* orthorhombic Co<sub>2</sub>MoHfSi<sub>2</sub> (Pmc2<sub>1</sub>): r²SCAN+rVV10 (remark: the magnetic order is undecided) largest atomic moment 0.41 μB, magnetisation 0.00 T, size of the spin polarisation at Fermi level 0.00 %, lead of parallel spins over the best other order -4 meV per magnetic atom